Calculated properties

Mg2Cd2HgSeTe4 in No. 8 by hybrid DFT (HSE06) => atomic volume 33 Å^3/atom